First-principles data

triclinic Hf$_{3}$K$_{4}$N$_{16}$Ti$_{9}$(001) surface [P1] was studied in r2SCAN, where its surface energy equals 0.43 J/m2.